reaction Al(C2H5)2(Cp)* → Al(C2H5)2* + (Cp)* on Al-terminated Al3Ti(110) by harmonic transition-state theory on rev-vdW-DF2 (remark: this method missed its lab check on barriers; the barrier may be far too high, as the path may not begin at the reactant's lowest pose; DFT didn't follow the whole path) -> log10 kf(200 °C) in s⁻¹ 7.8, log10 kf(300 °C) in s⁻¹ 8.8, log10 kf(400 °C) in s⁻¹ 9.5, log10 of the backward rate constant in site⁻¹ s⁻¹ at 300 °C and unit coverages 3.6, reactive sticking coefficient at 300 °C (log10) -0.6
CCCHCC on the mixed aluminum/cobalt-terminated CoAl (110) surface by r²SCAN+rVV10//rev-vdW-DF2 (remark: the same calculation in rev-vdW-DF2 missed its lab check; the slab's lower magnetic state isn't used) -> formation energy (reference species: CH4(g), H2(g)) 7.49 eV
isolated neutral Be–Te atom pair, pair energy minus the sum of the isolated-atom energies, lowest state found by scalar-relativistic LDA (remark: not checked against measurements) -> interaction potential at an internuclear distance of 1.5 Å 2.609 eV, interaction potential at an internuclear distance of 1.6 Å 0.158 eV, interaction potential at an internuclear distance of 1.8 Å -2.424 eV, interaction potential at an internuclear distance of 2 Å -3.191 eV
metal-ferroelectric-metal stack of (001)-oriented Pca2_1 Hf0.5Zr0.5O2 and Si-terminated CoSi2(001) at zero bias, 8 cation planes thick, ordered alloy, fluorite-type CoSi2 strained to fit the film, abrupt single-domain model, polarization counted from cubic fluorite, with 1 O removed for each outermost cation at its top interface by RPBE on r²SCAN+rVV10 geometries (remark: not checked against measurements; the electrode is strained by up to 5.1%; such voltages were far off in lab checks, mostly with the wrong sign) -> V_built-in (top-electrode minus bottom-electrode electron barrier, zero electric displacement) -0.45 V